At the r²SCAN ΔSCF on r²SCAN+rVV10 geometries level, an O atom (bonded to C and Si, and to Ru of the surface; one of 2 alike) of intact adsorbed Si(nPr)(OMe)3 on Ru(0001) surface with a 1/4 ML p(2×2) oxygen adlayer in hcp hollow sites (0.57 nm⁻² coverage) (remark: not checked against measurements) shows a core-level O 1s binding-energy shift (relative to O bonded to C and Si in gaseous Si(nPr)(OMe)3, after adding the adsorbate-free surface's work function) of -0.05 eV, an initial-state part of the O 1s shift (relative to O bonded to C and Si in gaseous Si(nPr)(OMe)3, after adding the adsorbate-free surface's work function) of 2.42 eV and a final-state (screening) part of the O 1s shift (relative to O bonded to C and Si in gaseous Si(nPr)(OMe)3, after adding the adsorbate-free surface's work function) of -2.47 eV.

At the PBEsol ΔSCF on r²SCAN+rVV10 geometries level, a Ta atom (in Cl4Ta; bonded to 4 Cl, and to O of the surface) of the adsorbed product of the step O-H* + TaCl5 → O-TaCl4* + HCl on hydroxylated hexagonal La2O3(0001), with 10.0 OH per nm² (coverage 0.83 per nm²) (remark: not checked against measurements; one of several forms of this termination; the surface is metastable, as it has a lower form; the product may have lower forms; a little less sure, as it converged slowly; less sure for a transition metal in a compound) shows a Ta 4f7/2 binding energy shift relative to Ta bonded to 5 Cl in gas-phase TaCl5 of -2.74 eV.

According to r²SCAN-D4/SMD//B3LYP-D4 with no outer waters, the aqueous conversion of [Ni(CH2N5)2(OH)(H2O)3]⁻ (octahedral, triplet, ligand bound by 2 ring N) to [Ni(CH2N5)2(OH)(H2O)2]⁻ (square pyramidal, triplet, ligand bound by 2 ring N) (balanced by liquid water; ligand, in any protonation state: 5-aminotetrazolate) (remark: not checked against measurements; a species may have a lower form) has a standard Gibbs energy change (ΔG°, 25 °C) of 2.1 kJ mol⁻¹.

According to DFT (r2SCAN), yttrium-site copper in C-type yttria (6-fold O-coordinated Y site, mean distance 2.28 Å, total magnetic moment 2 μB for q = +2 and 1 μB for q = +1) (remark: the same atoms are lower as another defect; the spin is unsure; one charge would lose its carrier to a band) has a generalized coordinate change ΔQ, charge states +2/+1 of 2.05 amu^½ Å and a ΔR_max between charge states +2 and +1 of 0.15 angstrom.

According to RPBE//r²SCAN+rVV10, the etch step *Al + *OH + HF(g) + H2O(g) → *Al-F + H2O(g) + H2O(g) (HF turning OH into H2O, with H2O as the proton's relay) on hydroxylated α-Al2O3(1-102), with 4.1 terminal OH and 4.1 bridging OH per nm² (1.22 nm² cell) (remark: not checked against measurements; a higher saddle may lie on the way; the barrier may be largely the molecule's release from another site; the saddle covers only a later part of the step; the saddle covers only part of the step) has a backward activation energy Ea,b (adsorbed products as reference) of 1.95 eV.

At the DFT (PBEsol) level, the band of the Si-O stretch of OH bonded to Si (mixed with the motion of the slab's own bonds; 5 modes per cell) at the reacting site after the step O-HfCl3* + Me2NNH2 → O-HfCl2(NHNMe2)* + HCl (earlier: HfCl4 binds at O-H and loses Cl as HCl) on hydroxylated α-cristobalite SiO2(101) (single silanols, 4.9 OH/nm²) (computational cell 1.6 nm² in area) (remark: the product may have lower forms) shows a ⟨d⟩ of the stretching bonds of 1.631 angstrom.

At the DFT (r2SCAN) level, a Zn atom (bonded to 4 O; 3.76 Å from the defect) at an O vacancy (charge 0; the missing O was bonded to 1 Ga and 2 Zn; nearest metals Ga at 1.5 Å, Zn at 1.6 Å, Zn at 1.8 Å, Zn at 2.9 Å and Zn at 3.8 Å) in amorphous Ga-Zn oxide (Ga:Zn = 1:1) (remark: not checked against measurements; a learned potential made the glass; with the core hole its sign may differ) shows an initial-state Zn 1s core-level shift (CLS) from the mean Zn binding energy in the defect-free film of -0.23 eV and a defect-induced initial-state shift in the Zn 1s binding energy of the same atom of -0.05 eV.

According to PBEsol on r²SCAN geometries, silicon-site zinc in titanium disilicide (space group Cmcm, No. 63) (lowest-energy inequivalent site) (remark: not checked against measurements) has a Zn impurity formation energy, referenced to bulk Zn and bulk Si of 0.25 eV.

At the HSE06-D3(BJ)//r²SCAN+rVV10 level, the etch step *ZrF2 + *O + HF(g) + HF(g) → *ZrF2-F + *O-H + HF(g) (HF splitting its H-F bond over ZrF2 and O, with a second HF as the proton's relay) on fluorinated monoclinic ZrO2(001), with 7.5 bridging F per nm² (simulation box with 1.07 nm² in-plane area) (remark: not checked against measurements) shows a combined adsorption energy E_ads of both molecules in the pre-reaction complex (negative if favourable) of -1.39 eV, an energy of the separated products relative to the separated reactants of -1.41 eV, an energy of the adsorbed products relative to the separated reactants of -1.99 eV and a desorption energy of the gas-phase product of 0.57 eV.

At the DD-r²SCAN level, a gallium-site vacancy adjacent to an arsenic antisite on the gallium site in gallium arsenide (net magnetization 1 μB (q = 0), 0 μB (q = -1)) shows a generalized coordinate change ΔQ, charge states 0/-1 of 2.96 amu^½ Å and a ΔR_max between charge states 0 and -1 of 0.20 angstrom.

According to DFT (r2SCAN), a Ga atom (bonded to 4 O; 3.16 Å from the defect) at interstitial H (charge -1; as H on metal; nearest metals In at 1.8 Å, Ga at 1.9 Å, Ga at 2.7 Å, Ga at 3.2 Å and In at 3.2 Å) in amorphous indium gallium zinc oxide with an atomic ratio of In:Ga:Zn = 2:1:1 (remark: such values missed their lab check; a learned potential made the glass; the structure isn't a minimum in HSE06; usually not the lowest form at this charge; includes a lasting rearrangement of the glass; the sign means little, as η is near 1) has a ⁷¹Ga quadrupole coupling C_Q (eQV_zz/h) of -15.0 MHz and an electric field gradient asymmetry parameter of 0.97.

According to DFT (r2SCAN), phosphorus-site tellurium adjacent to gallium-site silicon in gallium phosphide (charge 0, atom: Te with 3 Ga at 2.61 Å, part of the defect) has a ground-state partial charge on tellurium from Bader analysis of -0.45 e.

According to r²SCAN+rVV10, (Sr, H) co-doped rutile TiO2 (1 Ti-site Sr and 2 interstitial H in 16 f.u.) (lowest-energy configuration found, relaxed to zero stress, space group P1, parent rutile axes with a ≤ b) (remark: this method missed its lab check; the rutile cell can't hold a distortion that may lower it; undoped rutile TiO2 comes out much too soft) has a soft TO mode frequency for E ∥ b of 176 cm-1 and a relative contribution of the soft mode to the lattice dielectric constant along b of 0.11.

According to DFT (r2SCAN), an O atom (bonded to 3 Ga; 2.85 Å from the defect) at an O vacancy (charge +2; the missing O was bonded to 1 In and 2 Ga; nearest metals Ga at 2.4 Å, In at 2.5 Å, Ga at 3.4 Å, In at 3.4 Å and Ga at 3.4 Å) in amorphous indium gallium zinc oxide with an atomic ratio of In:Ga:Zn = 2:3:1 (remark: such values missed their lab check; a learned potential made the glass; includes a lasting rearrangement of the glass) has a ¹⁷O quadrupole coupling constant (C_Q) of 6.14 MHz and an electric field gradient asymmetry parameter of 0.06.

According to r²SCAN+rVV10, the etch step I2(g) → I (on the site's neighbour I) + I (on the site's neighbour Si), with the surface's Si-Si (the named bond) parted (the first reaction of I2 near the Si-Si chain bond of (*Si)(*SiH)SiI2; once the site has reacted with 1 HI) on Si(110) surface with each topmost Si atom bonded to one H atom (simulation box with 1.25 nm² in-plane area) (remark: this method missed its lab check on barriers; a barrierless path may exist; a lower path may exist; another bond may react more easily) has a forward barrier from the adsorbed state of 1.24 eV, a transition-state energy relative to the separated reactants of 0.62 eV and a back-reaction barrier of 0.64 eV.

According to DFT (r2SCAN), Pt at the Σ3 (112)[1-10] symmetric tilt grain boundary in fcc Rh (most stable site, one solute atom per 0.71 nm²) has a solute-to-nearest-Rh distance for the Pt solute of 2.67 angstrom, a Bader charge of the platinum solute of -0.30 e and a Voronoi polyhedral volume of the Pt solute atom of 15.1 Å^3.

At the DFT (r2SCAN) level, tantalum trialuminide (space group I4/mmm, No. 139) (D0₂₂ lattice strained normal to the (110) plane, in-plane lattice parameters held fixed) shows a longitudinal elastic constant CL in the small-strain limit of 336 GPa.

At the HSE06 on r²SCAN geometries level, a Ga atom (bonded to 5 O; 2.72 Å from the defect) at interstitial H (charge -1; as a hydroxyl; nearest metals Ga at 2.2 Å, Ga at 2.7 Å, Ga at 2.7 Å, Ga at 2.8 Å and In at 3.0 Å) in amorphous indium gallium zinc oxide with an atomic ratio of In:Ga:Zn = 1:4:1 (remark: such values missed their lab check; a learned potential made the glass; metals trap two of the electrons, and in HSE06 such forms are almost never as stable as charge +1; includes a lasting rearrangement of the glass) shows a ⁷¹Ga quadrupole coupling C_Q (eQV_zz/h) of -23.8 MHz.

According to rev-vdW-DF2 with HSE06 band edges, Te on Se's site in GeAsSe (space group Pnna) (with the pure elements as reservoirs) (remark: not checked against measurements) has a defect formation energy at mid-gap of 0.48 eV and a thermodynamically stable charge state at EF = E_VBM + Eg/2 of 0.00 e.

According to harmonic transition-state theory on RPBE//rev-vdW-DF2, the reaction dmap* + HCOOH* → Hdmap* + HCOO* on Ni(111) (Hdmap: 1-dimethylamino-2-propanol, dmap: 1-dimethylamino-2-propoxide) (remark: no saddle was found on the path) has a log10 of the forward rate constant in s⁻¹ at 200 °C, per site at unit coverages of 5.7, a log10 of the forward rate constant in s⁻¹ at 300 °C, per site at unit coverages of 7.0, a log10 of the forward rate constant in s⁻¹ at 400 °C, per site at unit coverages of 7.9 and a log10 of the backward rate constant in site⁻¹ s⁻¹ at 300 °C and unit coverages of 5.8.

According to DFT (PBEsol), vacancy-mediated vanadium diffusion on the titanium sublattice in titanium nitride (path: the lowest for long-range travel) (remark: a rival form or path lies close; not checked against measurements) has a lowest eigenvalue of the saddle-point elastic dipole tensor relative to the orientation-averaged ground state (positive for lattice expansion) of 4.2 eV, a middle eigenvalue of ΔP = P_saddle − ⟨P_ground state⟩, with ⟨ ⟩ the average over orientations (positive for lattice expansion) of 5.8 eV and a maximum eigenvalue of the elastic dipole difference P_saddle − ⟨Pgs⟩, with ⟨ ⟩ the average over orientations (positive = expansive) of 26.1 eV.

At the LAK on r²SCAN geometries level, bulk SiGe (F-43m) in which 1.56% of the germanium sites are occupied by magnesium (impurity density 3.7×10²⁰ cm⁻³) (chemically ordered alloy, periodic neutral impurities, r2SCAN lattice of the undoped host, spin-orbit coupling neglected) (remark: not checked against measurements) shows a calculated forbidden energy gap of the dopant-free host of 1.111 eV.

According to LAK on r²SCAN geometries, 3C-SiC (F-43m) with Mn on 3.12% of the C sites (1.5×10²¹ cm⁻³) (periodic array of neutral dopants, at the undoped r2SCAN lattice, site symmetry m, no spin-orbit coupling) (remark: not checked against measurements; another form is close in energy, and other methods may prefer it; the valence band edge is ill-defined) has a calculated mean position of the lowest majority-spin Mn d level in the band gap above the VBM of 0.28 eV, a calculated bottom of the lowest majority-spin Mn d level in the gap (above the valence band edge) of -0.57 eV, a calculated upper bound of the lowest majority-spin Mn d level within the band gap, measured from the VBM of 0.68 eV, a filling of the lowest majority-spin Mn d level in the forbidden gap of 100 % and a share on Mn of the lowest majority-spin Mn d level in the gap of 62 %.

According to DD-PBE0 on HSE06 geometries, germanium-site rhodium in rutile germania (space group P42/mnm, No. 136) (charge +1, spin 1, about D2h symmetry, nucleus: O with 3 Ge at 1.88 to 1.90 Å, 3.92 Å from the atom with the most spin, mean of 8 alike) has an isotropic hyperfine interaction with the oxygen-17 nucleus of -0.53 MHz, an anisotropic ¹⁷O hyperfine coupling constant b (A∥ = a + 2b) of -0.66 MHz, a ¹⁷O NQCC of 7.96 MHz and a Voronoi atomic spin population ρ of 0.005 electrons.